* zincblende Si<sub>0.5</sub>Ge<sub>0.5</sub>, Se substitutional on Si, chemically ordered alloy, most stable configuration at every charge state: r2SCAN meta-GGA (remark: not checked against measurements) Ω<sub>rel</sub> for q = +2 with E<sub>F</sub> at the valence-band maximum 10.1 Å3, relaxation volume for q = +2, E<sub>F</sub> at the CBM 4.5 Å3, dE_f/dε_∥ ((001) biaxial strain, tension positive, charge state +2, E<sub>F</sub> = E<sub>VBM</sub>) -69 meV/%, ∂E<sub>form</sub>/∂ε for [110] uniaxial loading with free lateral relaxation, tensile strain positive, charge +2, Fermi energy at the VBM -33 meV/%
* YNiGe<sub>2</sub> [Cmcm, #63], structure optimized with r2SCAN, axes chosen so that b > c > a: LAK + Boltzmann transport with a constant mean free path (remark: not checked against measurements) transverse Lorentz-force magnetoresistance Δρ/ρ (mean over three axes, B × MFP = 100 T nm) 2.2 %, transverse Lorentz-force magnetoresistance Δρ/ρ (mean over three axes, B × MFP = 1000 T nm) 47 %, orbital Δρ/ρ (B ∥ I, three-axis average, Bℓ = 100 T nm) 0.93 %, orbital Δρ/ρ (B ∥ I, three-axis average, Bℓ = 1000 T nm) 17 %
* model native oxide of W: a-WO<sub>3</sub>, 4.1 OH nm⁻², reaction [C4H9S]* + MoO2Cl2 → Cl* + [C4H9S]MoO2Cl at a full inhibitor layer of butanethiol (bound by BuSH + OH* → C4H9S* + H2O; 4.1 per nm²), A = 1.46 nm², P = 10 Pa: transition-state theory on rev-vdW-DF2//r²SCAN+rVV10 (remark: not checked against measurements; from a constrained structure, not a true saddle; one patch of a glass that a learned potential made; the separated products may be too high; with estimated vibrations) base-10 logarithm of the per-site net rate in s⁻¹ at 250 °C, assuming no competing reactions -10.5, base-10 logarithm of the per-site net rate in s⁻¹ at 400 °C, assuming no competing reactions -8.4, base-10 logarithm of the per-site net rate in s⁻¹ at 550 °C, assuming no competing reactions -6.9
* isolated neutral Al–Tc atom pair, most stable electronic state found within the spin-unrestricted approach: scalar-relativistic ωB97M-V (remark: unlike r2SCAN's) net number of unpaired spins at a separation of 1.6 Å 2, net number of unpaired spins at a separation of 1.8 Å 2
* 50% Zr-substituted monoclinic HfO<sub>2</sub>, P21/c, with dopant layers occupying successive neighbouring cation planes perpendicular to c of the polar phase, Hf<sub>16</sub>Zr<sub>16</sub>O<sub>64</sub> supercell, zero stress: DFT (PBEsol) calculated band gap E<sub>g</sub> (counting any defect levels) 3.7 eV
* rutile-structured TiO<sub>2</sub> with 2 aluminum substituted for titanium and 1 missing oxygen atom per 8 formula units, most stable ordering identified (Cm), optimized at zero stress: r²SCAN+rVV10 (remark: not checked against measurements; a lower form of the rutile cell exists) effective coordination number of Ti 5.4, largest titanium shift from the ideal position 0.44 Å, largest oxygen shift from the ideal position 0.28 Å
* dissociation step SiIOH(a) → OH(a) + SiI(a) on the Si-terminated (10-11) slab of hexagonal MoSi<sub>2</sub>: harmonic transition-state theory on RPBE//rev-vdW-DF2 log10 of the forward rate constant in s⁻¹ at 200 °C 11.3, log10 of the forward rate constant in s⁻¹ at 300 °C 11.6, log10 of the forward rate constant in s⁻¹ at 400 °C 11.8, log10 k<sub>b</sub> (s⁻¹ per site, unit coverages) at 300 °C 8.8
* a-InGaZnO (In:Ga:Zn = 2:2:1), In atom (bonded to 6 O at 2.10 to 2.27 Å), quenched, defect-free, sample ID 7: LAK on r²SCAN geometries (remark: such values missed their lab check, which had only other elements; a learned potential made the glass) ¹¹⁵In NMR quadrupolar coupling parameter C_Q -197 MHz
* a-InGaZnO<sub>4</sub> (cooling rate 3 K/ps), O atom (neighbours Zn at 1.94 Å (which has 5 O), Zn at 2.01 Å (4 O), In at 2.13 Å (5 O), Zn at 2.14 Å (4 O); 2.44 Å from the defect) at interstitial H (charge -1; as H on metal; nearest metals Zn at 1.6 Å, Zn at 1.7 Å, Ga at 2.7 Å, In at 2.9 Å and In at 3.3 Å): HSE06 on r²SCAN geometries (remark: such values missed their lab check; a learned potential made the glass; usually not the lowest form at this charge; the sign means little, as η is near 1) ¹⁷O QCC (C_Q) -3.20 MHz, electric field gradient asymmetry parameter 0.92
* a-InGaZnO (In:Ga:Zn = 2:1:1), O atom (bonded to 1 In, 1 Ga and 1 Zn; to 2 In, 1 Ga and 1 Zn without the defect; 2.66 Å from the defect) at an O vacancy (charge 0; the missing O was bonded to 1 In, 1 Ga and 1 Zn; nearest metals Ga at 1.4 Å, In at 1.8 Å, Zn at 2.0 Å, In at 3.6 Å and In at 3.8 Å): LAK on r²SCAN geometries (remark: such values missed their lab check; a learned potential made the glass) ¹⁷O QCC (C_Q) 4.20 MHz
* Ti(C<sub>6</sub>H<sub>6</sub>)<sub>2</sub>* on Si-terminated C54-TiSi<sub>2</sub>(111): optB88-vdW//rev-vdW-DF2 (remark: the same calculation in rev-vdW-DF2 missed its lab check on binding energies) Gibbs free energy change on adsorption (harmonic) at 200 °C and 10 Pa 0.21 eV, Gibbs free energy change on adsorption (harmonic) at 300 °C and 10 Pa 0.48 eV, Gibbs free energy change on adsorption (harmonic) at 400 °C and 10 Pa 0.74 eV
* rutile-type TiO<sub>2</sub>, (111)-oriented film with 50% of the coherent strain on RuO<sub>2</sub>, C2/m symmetry, axes of the ideal rutile cell, a ≤ b, monodomain at 0 K and fixed strain: r²SCAN+rVV10 with PBEsol's Born charges and ε∞ (remark: this method missed its lab check; its symmetry isn't settled; undoped rutile TiO2 comes out much too soft) large-signal out-of-plane permittivity over ±1 MV/cm 282, induced out-of-plane polarisation at a field of 1 MV/cm 24.91 μC cm⁻², ESD (1 MV/cm, field normal to film) 10.78 J/cm³
* dissociation step *CH<sub>2</sub>NC → *CH<sub>2</sub> + *CN on the (110) facet of IrAl terminated by both Al and Ir: RPBE//rev-vdW-DF2 activation energy from the adsorbed reactant 0.40 eV
* (Al_Hf, V_O) defect pair at the 180° domain wall parallel to (010) in the polar orthorhombic Pca2₁ phase of Hf<sub>0.5</sub>Zr<sub>0.5</sub>O<sub>2</sub>, wall retaining the tetragonal pattern and polar-layer alignment and moving with O kept inside its cation tetrahedron, layer-by-layer cation order along [001], q = +1, defect at reduced coordinates (0, 0, 0) and (0.25, -0.25, 0.25) of the nonpolar parent structure, 3-fold oxygen site, 53 Å² of wall per defect: HSE06 on r²SCAN+rVV10 geometries (remark: not checked against measurements; the defect partly reverses its neighbours; the wall slides freely from some places; only estimated from the clean wall's barrier; uncorrected for its images' field, which can attract the wall) largest overall uphill energy for the domain wall to get past the defect, easier of the two directions 0.423 eV, overall energy barrier for the domain wall to pass the defect, harder direction 0.994 eV
* AuAl2 [Fm-3m], C migration by the interstitial mechanism: r²SCAN + harmonic transition-state theory (remark: not checked against measurements) common logarithm of the diffusion constant in m² s⁻¹ at 100 °C -18.4, common logarithm of the diffusion constant in m² s⁻¹ at 400 °C -12.7, common logarithm of the diffusion constant in m² s⁻¹ at 800 °C -10.1, Arrhenius activation energy E<sub>a</sub> of diffusion at 400 °C 0.94 eV, log10 of the diffusion pre-exponential factor D<sub>0</sub> (m²/s) at 400 °C -5.6
* amorphous Al<sub>2</sub>O<sub>3</sub> surface with an OH density of 7.2 nm⁻², reaction O-H* + MoCl5 → O-MoCl4* + HCl at a full inhibitor layer of hexafluoroacetylacetone (enol) (bound by Hhfac + OH* → C5HO2F6* + H2O; 2.7 per nm²), less one molecule per cell,, A = 1.11 nm², P = 10 Pa: transition-state theory on HSE06-D3(BJ)//r²SCAN+rVV10 (remark: not checked against measurements; one patch of a glass that a learned potential made; the slab has a lower form; with estimated vibrations) base-10 logarithm of the per-site net rate in s⁻¹ at 250 °C, assuming no competing reactions -0.2, base-10 logarithm of the per-site net rate in s⁻¹ at 400 °C, assuming no competing reactions -0.6, base-10 logarithm of the per-site net rate in s⁻¹ at 550 °C, assuming no competing reactions -0.8